With DFT-r2SCAN, we obtain for intermetallic VAl3 (space group #139) (D0₂₂, ideal tension in [001], relaxed transverse and shear stresses) (remark: run without spin, though a magnetic state lies lower at the highest stress) a σ_true at 1% tensile strain of 2.66 GPa, a σ_true at 2.5% tensile strain of 6.47 GPa, a σ_true at 5% tensile strain of 12.3 GPa, a σ_true at 7.5% tensile strain of 17.3 GPa, a σ_true at 10% tensile strain of 21.6 GPa and a σ_true at 12.5% tensile strain of 25.1 GPa.
With r2SCAN+rVV10, we obtain for the hafnium sulfide HfS2 (space group #164) (1T, tension along [2-1-10], other stresses relaxed) (remark: past the first instability in r2SCAN+rVV10) a σ_true at 25.6% tensile strain of 20.2 GPa.